- GeSi in P21: r²SCAN mean distance from Ge to its 4 nearest neighbours 2.444 Å, mean distance from Si to its 4 nearest neighbours 2.419 Å
- HfK2SnTe4 in P2/m: r²SCAN volume 34.5 Å³ per atom
- Te2V in P-3m1, shear strain of +1.2% between the [1-100] and [0001] directions: r²SCAN+D3(BJ) calculated band gap 0.00 eV
- CdHgS2 in I-42d, +0.5% isotropic strain within the (100) plane: r²SCAN (remark: without LO-TO splitting) highest zone-center phonon frequency 281 cm⁻¹